Ga$_{2}$Cu$_{6}$Cd$_{3}$Mg in P3m1 was studied in DFT (PBEsol), where its formation enthalpy equals -0.13 eV per atom.
A neutral native Hf interstitial in Ta$_{2}$Hf$_{2}$C$_{3}$ in P$\bar{1}$ (supercell of 35 atoms) was studied in r²SCAN+SOC, where its average DOS within approximately ±0.4 eV of the Fermi level equals 0.298 states/eV per atom.